scalar-relativistic ωB97M-V run on an isolated pair of neutral P and Ba atoms, lowest electronic state found, classical scattering by the repulsive part of the potential, by centre-of-mass energy (remark: not checked against measurements) finished: momentum-transport cross section for collisions at 100 eV = 4.72 Å², momentum-transport cross section for collisions at 300 eV = 2.75 Å², momentum-transport cross section for collisions at 1000 eV = 1.33 Å², momentum-transport cross section for collisions at 3000 eV = 0.634 Å²
rev-vdW-DF2 run on H–Si(100)(2×1) with one Si–H bond per dimer atom, band of the scissor of CH2 bonded to two C (mixed with the antisymmetric deformation of CH3 bonded to O; one mode per cell) at the reacting site after the step Si-H* + Si(nPr)(OMe)3 → Si-Si(nPr)(OMe)2* + MeOH, cell area 1.2 nm² (remark: not checked against measurements; the product may have lower forms) finished: IIR per cell (E ⊥ surface) = 0.4 km/mol
r2SCAN+rVV10 run on a-Si:H with 10 at.% H (H12Si108 model), reaction Si-Si + H2O → Si-OH + H-Si of one molecule with one Si-Si bond, at one representative 2.35 Å bond, attacked Si coordinated to 4 Si, leaving Si coordinated to 4 Si at 98°, 100° and 102° to that bond (remark: barely checked against measurements; a learned potential made the glass; other bonds change too; some cells of the glass have a lower form; probably about 0.2 eV too low, to judge by coupled cluster on molecules; the highest of 3 saddles) finished: energy of the transition state with respect to the separated reactants (free molecule and glass) = 2.00 eV
harmonic transition-state theory on rev-vdW-DF2 run on Langmuir–Hinshelwood step Ti(CH3CH(CH2)CH3)Br3(ad) + H(ad) → TiBr3(ad) + CH3CH(CH3)CH3(ad) on Al3Ti(110) with Al termination (remark: this method missed its lab check on barriers; the program warned about an electronic state) finished: log10 of the site-normalized backward rate constant in s⁻¹ at unit coverages, 300 °C = 1.5
r²SCAN run on amorphous InGaZnO4 quenched at 270 K/ps, O atom (bonded to 2 In and 1 Ga; 3.93 Å from the defect) at interstitial H (charge -1; as H on metal; nearest metals Zn at 1.7 Å, In at 1.9 Å, Zn at 2.6 Å, Ga at 2.8 Å and Ga at 3.0 Å) (remark: not checked against measurements; a learned potential made the glass; usually not the lowest form at this charge; without the cell's charged background, about 0.2 eV higher per unit of positive charge; with the core hole its sign may differ) finished: initial-state ΔBE(O 1s) vs. the O mean in the defect-free film = -0.39 eV, change in the atom's initial-state O 1s binding energy on introducing the defect = -0.21 eV
ωB97M(2)//PBE0-D3(BJ) run on the gas-phase reaction InH2(iPr) → InH + C3H8 (remark: not checked against measurements) finished: reaction enthalpy at 298 K = -36.5 kJ/mol
B2GP-PLYP-D3(BJ)//ωB97X-D3(BJ) run on the gas-phase dissociation HCOF → HCO + F (remark: not checked against measurements) finished: bond dissociation energy D_0 = 5.05 eV
rev-vdW-DF2 on r2SCAN+rVV10 geometries run on densified a-SiO2, reaction Si-O + H2O → Si-OH + H-O of one molecule with one Si-O bond, local geometry of one site selected for a low transition state: Si–O 1.62 Å, Si–O–Si 138°, 4 O nearest neighbours at the attacked Si, 2 Si at the leaving O (remark: barely checked against measurements; the glass is a bond-switching model; probably about 0.2 eV too low, to judge by coupled cluster on molecules) finished: energy of the transition state with respect to the separated reactants (free molecule and glass) = 0.47 eV, reaction barrier measured from the molecule's most stable state beside the bond = 0.76 eV
HSE06 on r2SCAN+rVV10 geometries run on a free-standing (010) film of 6 cation layers cut from monoclinic (P21/c) ZrO2, at +3% biaxial strain, bare (remark: this method missed its lab check; the k-mesh can miss a band edge) finished: ionisation energy I from bulk Ev (mean of top and bottom faces) = 8.84 eV
G0W0 from r2SCAN + r2SCAN relaxation energies run on rhombohedral yttrium oxyfluoride, P atom occupying a F lattice site (P_F) (remark: a charge may not be stable; the host's gap may be too narrow; not converged with the cell's size; not checked against measurements) finished: (-/0) charge transition level above the VBM = 4.56 eV, (2-/-) charge transition level above the VBM = 4.65 eV
ωB97M-V//ωB97X-D3(BJ) run on dissociation of gas-phase GeCl2(OH)⁺ into GeCl(OH)⁺ and Cl (remark: not checked against measurements) finished: dissociation energy at 0 K = 3.52 eV
ωB97M-V//ωB97X-D3(BJ) run on splitting of Hf(NH2)4⁺ in vacuum into neutral Hf(NH2)3 and the NH2 cation (remark: not checked against measurements) finished: dissociation energy at 0 K = 7.42 eV
r2SCAN+rVV10 run on hydroxylated (001) surface of anatase TiO2 with 4.7 terminal OH per nm², etch step *Ti + *OH + HCl(g) + H2O(g) → *Ti-Cl + H2O(g) + H2O(g) (HCl turning OH into H2O, with H2O as the proton's relay), 1.28 nm² surface cell (remark: the saddle covers only a later part of the step) finished: net Bader charge on the reacting Cl atom at the saddle point = -0.69 e
rev-vdW-DF2 run on HfBr4 adsorbed on the clean TiN(100) surface, molecular adsorption, coverage 0.86 nm⁻² (remark: the same calculation in r2SCAN+rVV10 missed its lab check) finished: energy of adsorption, negative when adsorption is favorable = -3.27 eV
HSE06 run on wurtzite Al0.67Sc0.33N doped with 16.7% Gd on the cation sites, fully relaxed, single Al24Sc16Gd8N48 SQS, single domain (remark: the same calculation in r2SCAN+rVV10 missed its lab check) finished: d33 piezoelectric coefficient = 33.5 pm/V, d31 piezoelectric coefficient = -12.8 pm/V, d15 piezoelectric coefficient = -2.8 pm/V, effective piezoelectric coefficient d33,f of a clamped film along c = 15.22 pm/V
r2SCAN on HSE06 geometries run on cubic yttrium oxide in No. 206, N atom occupying an O lattice site (N_O), q = 0, S = 1/2, approximately C1 symmetry finished: total spin population on the N atoms = 0.84 electrons, total spin population on the O atoms = 0.13 electrons, total spin population on the Y atoms = 0.03 electrons